DFT results

[DFT (PBEsol)] FrKAg₂Te₂ in P3̄m1, #164: min. optical phonon freq. at Γ (imag. as negative) = 35.69 cm⁻¹